Calculated properties

compound, space group, system, theory, remark, result
NbIrGe, Pnma, interstitial Co, r2SCAN, -, binding energy (BE) of one additional Co atom -2.90 eV; relaxation volume of one Co interstitial 14.2 Å³; M_tot(host cell + one Co atom) − M_tot(host cell) 0.00 μB
Bi2Mg4O9, P-3c1, interstitial Co, r2SCAN, may include the filling of a band, binding energy (BE) of one additional Co atom -0.26 eV
V2TaC2, No. 166, Co interstitial, r2SCAN, -, binding energy (BE) of one additional Co atom -1.94 eV; relaxation volume of one Co interstitial 10.6 Å³; M_tot(host cell + one Co atom) − M_tot(host cell) 0.00 μB
Zn2HgO3, No. 43, Co interstitial, r2SCAN, -, binding energy (BE) of one additional Co atom -0.60 eV; relaxation volume of one Co interstitial 15.8 Å³; M_tot(host cell + one Co atom) − M_tot(host cell) 2.78 μB